When an isolated pair of neutral V and Sr atoms (lowest electronic state found, positive if the Sr end is positive) is calculated with scalar-relativistic r2SCAN, the net electric dipole at a pair distance of 1.2 Å is 0.12 D, the net electric dipole at a pair distance of 1.3 Å is 0.16 D, the net electric dipole at a pair distance of 1.4 Å is 0.46 D, the net electric dipole at a pair distance of 1.5 Å is 0.86 D, the net electric dipole at a pair distance of 1.6 Å is 3.47 D and the net electric dipole at a pair distance of 1.8 Å is 3.38 D.
When gaseous GaCl(NH2) (name: amidochlorogallium) is calculated with ωB97M-V without VV10//ωB97X-D3(BJ), the total dipole moment is 2.60 D.
We ran ωB97X-D3(BJ) on gaseous MoO(OH)F3 and found that its permanent dipole moment is 2.79 D.
We ran rev-vdW-DF2 on gaseous Pt(C8H8F6NO2)2 (C8H8F6NO2 has SMILES COCCN=C(C=C([O-])C(F)(F)F)C(F)(F)F) (from the crystal with space group P-1, 2 formula units per primitive cell, hypothetical packing copied from the Pd analogue, an ordered model of a disordered crystal) and found that its total dipole moment is 2.82 D, its average Pt–O bond length is 1.993 Å and its average Pt–N bond length is 2.039 Å.
We ran PBE0-D3(BJ) on gaseous Si(allyl)(NMe2)3 and found that its total dipole moment is 0.83 D, its HOMO level is -6.00 eV, its calculated frontier orbital energy gap is 5.75 eV, its zero-point correction is 839.8 kJ mol⁻¹, its standard molar entropy at 298 K is 571 J/(mol K) and its ω of the strongest IR band (harmonic) is 1022 cm^-1.
We ran PBE0-D3(BJ) on gaseous HfEt(NMe2)3 and found that its total dipole moment is 1.33 D, its HOMO level is -5.97 eV, its calculated frontier orbital energy gap is 5.66 eV, its zero-point correction is 806.6 kJ mol⁻¹, its standard molar entropy at 298 K is 608 J/(mol K) and its ω of the strongest IR band (harmonic) is 2969 cm^-1.
When gaseous Ta(SiHCl2)Br4 is calculated with ωB97X-D3(BJ), the permanent dipole moment is 0.87 D.
We ran ωB97X-D3(BJ) on gaseous Rh(CH2CHCHCH2)(HCOO) and found that its permanent dipole moment is 2.50 D.
We ran ωB97M-V without VV10//ωB97X-D3(BJ) on gaseous InH (name: indium monohydride) and found that its total dipole moment is 0.79 D.
We ran PBE0-D3(BJ) on gaseous TaMe3 (remark: a ground state's spin is unsure) and found that its total dipole moment is 0.13 D, its HOMO level is -4.69 eV, its calculated frontier orbital energy gap is 3.47 eV, its zero-point correction is 263.9 kJ mol⁻¹, its standard molar entropy at 298 K is 395 J/(mol K) and its ω of the strongest IR band (harmonic) is 1149 cm^-1.
When gaseous Sn(SH)2 (name: bis(sulfanyl)tin) is calculated with ωB97M-V without VV10//ωB97X-D3(BJ), the total dipole moment is 2.78 D.
When gaseous Si(GeH3)(NMe2)3 is calculated with PBE0-D3(BJ), the total dipole moment is 1.97 D, the HOMO level is -5.91 eV, the calculated frontier orbital energy gap is 5.60 eV, the zero-point correction is 714.0 kJ mol⁻¹, the standard molar entropy at 298 K is 562 J/(mol K) and the ω of the strongest IR band (harmonic) is 2978 cm^-1.